Computed values

Within LDA, ordered GeS0.25Se0.25Te0.5 (No. 12) (P = 1 GPa) (remark: doubtful: the gap is so narrow that the bands may be crossed or inverted) is found to have a theoretical smallest direct gap of 0.018 eV. Within r²SCAN, Al6As6GaSb (No. 8) (remark: doubtful) is found to have a hole mass (harmonic mean over directions) of 0.374 m_e. Br2Na2OTl2 (No. 139) was studied in PBE+D3(BJ), where its theoretical band gap equals 0.64 eV. Within MACE-MPA-0 (machine-learned potential), CuGaO6Si2 (No. 15) is found to have a lowest optical phonon at the zone centre (negative if imaginary) of 36.15 cm⁻¹. Within PBE+D3(BJ), N2SnZn (No. 160) (+0.75% isotropic strain within the (11-20) plane) is found to have an energy relative to the unstrained cell of 1.196 meV/atom and a mean in-plane stress, positive in tension of 1.790 GPa. Ca3Se4Sn (No. 47) was studied in SCAN, where its volume equals 26.5 Å³/atom. HfSe2SnTe2 (No. 187) (P = 3 GPa) was studied in PBE, where its density of states within about 0.2 eV of the Fermi level equals 0.390 states/eV per atom. Within PBE, PtCu3Sn4 (P2/m) (+2% biaxial strain in the (010) plane) is found to have a lattice constant a of 5.324 Å, a lattice constant b of 4.121 Å, a lattice constant c of 7.335 Å, a density of 8.880 g/cm³, a mean distance to the nearest neighbour of 2.697 Å and a shortest distance from Sn to its first shell of neighbours of 2.728 Å. Within PET-OMAD-S+D3(BJ) (machine-learned potential), ordered GaTe0.75Se0.25 (No. 156) is found to have a shear modulus (Hill average) of 20.92 GPa, a Young's modulus (Hill average) of 52.52 GPa, an elastic constant C11 of 79.63 GPa, an elastic constant C12 of 24.37 GPa, an elastic constant C13 of 15.69 GPa and an elastic constant C33 of 57.31 GPa. Within rSCAN, FePtSr (No. 74) is found to have a net moment of 0.92 μB/atom. CdMnTe2 (No. 8) (applied [100]–[010] shear of +2.25%) was studied in SevenNet-0+D3(BJ) (machine-learned potential), where its energy relative to the unstrained cell equals 0.249 meV/atom and its shear stress equals 0.130 GPa. Within PBE+U, AgEuMg (No. 62) is found to have a volume of 27.4 Å³/atom.